DFT results

Calculations on a Zn atom (bonded to 4 O; 2.43 Å from the defect) at interstitial H (charge -1; as a hydroxyl; nearest metals Zn at 2.4 Å, Ga at 2.5 Å, In at 2.6 Å, In at 2.7 Å and Zn at 3.0 Å) in amorphous InGaZnO4 (cooled at 3 K/ps) with r²SCAN (remark: such values missed their lab check; a learned potential made the glass; it may ionize in a larger cell; metals trap two of the electrons, and in HSE06 such forms are almost never as stable as charge +1; includes a lasting rearrangement of the glass) yield a ⁶⁷Zn quadrupole coupling C_Q (eQV_zz/h) of 33.4 MHz and a ηQ of 0.34.
With HSE06 on r²SCAN geometries, we obtain for a Zn atom (neighbours O at 1.93, 1.95, 2.03 and 2.05 Å; nearest metal Zn at 2.55 Å; 1.83 Å from the defect) at an O vacancy (charge +2; the missing O was bonded to 2 In and 2 Zn; nearest metals Zn at 1.8 Å, Zn at 2.4 Å, In at 2.6 Å, Zn at 2.6 Å and In at 2.7 Å) in amorphous In-Zn oxide (In:Zn = 1:3) (remark: such values missed their lab check; a learned potential made the glass) a ⁶⁷Zn quadrupole coupling C_Q (eQV_zz/h) of 18.1 MHz and a ηQ of 0.47.
Calculations on a Zn atom (bonded to 4 O at 1.93 to 2.01 Å) (the lower in coupling of 2 such) in non-crystalline In–Ga–Zn oxide with [In]:[Ga]:[Zn] = 5:1:6 (defect-free, quenched sample 1) with r²SCAN (remark: such values missed their lab check; a learned potential made the glass) yield a ⁶⁷Zn quadrupole coupling C_Q (eQV_zz/h) of -11.0 MHz and a ηQ of 0.66.
With r²SCAN with semicore states, we obtain for a Zn atom (bonded to 5 O at 1.96 to 2.22 Å) in non-crystalline In–Ga–Zn oxide with [In]:[Ga]:[Zn] = 1:1:4 (defect-free, quenched sample 3) (remark: such values missed their lab check; a learned potential made the glass) a ⁶⁷Zn quadrupole coupling C_Q (eQV_zz/h) of 17.0 MHz.